{"compound": "Ti3Co2Ir3", "space_group": "P-62m", "method": "DFT-PBEsol", "volume [Å³ per atom]": 13.4}